Formula & Symmetry & Case & Theory & Electron affinity [eV] & experiment \\
\hline
CdSe & No. 136 & (1 0 1) face, film thickness 11.2 Å & LDA & 4.72 & CdSe (hexagonal, P63mc): electron affinity 4.95 eV \\